{"formula": "GaAl4As5", "sg": "Cm", "xc": "GGA-PBEsol", "remark": "doubtful", "electron effective mass [m0]": 0.32}
{"formula": "WTi2V2C5", "sg": "R3m, rhombohedral", "xc": "GGA-PBE", "electronic DOS in a window of about ±0.2 eV centered on the Fermi energy [states/eV per atom]": 0.342}
{"formula": "VNb2CN2", "sg": "P3m1", "xc": "PET-MAD-S 1.6 (machine-learned potential)", "remark": "without LO-TO splitting", "ω_max(Γ) [cm^-1]": 713}
{"formula": "ScInN2", "sg": "C2/m, monoclinic", "case": "under biaxial strain of +1% in the (001) plane", "xc": "PET-MAD-S 1.6+D3(BJ) (machine-learned potential)", "V/N [Å3/atom]": 12.0}